β-Ga2O3 [C2/m], Sn on Ga's site next to a vacancy of Ga, charge 0, spin 1, on the Ga site with 4 O at a mean 1.84 Å and the Ga site with 4 O at a mean 1.84 Å, about C2h symmetry, nucleus: Ga with 6 O at 1.92 to 2.08 Å, 1.98 Å from the atom with the most spin, mean of 4 alike
functional: DD-PBE0 on HSE06 geometries
quadrupole coupling eQVzz/h of ⁶⁹Ga: 12.5 MHz
net spin on the atom (in its Voronoi cell): -0.006 electrons

GaN, P-on-N substitution paired with a P-on-N substitution, charge +1, spin 1/2, about Cs symmetry, nucleus: Ga with 4 N at 1.94 to 1.96 Å, 3.3 Å from the atom with the most spin, mean of 2 alike
functional: r2SCAN on HSE06 geometries
remark: this charge is never the stable one
quadrupole coupling eQVzz/h of ⁶⁹Ga: 5.00 MHz
net spin on the atom (in its Voronoi cell): 0.001 electrons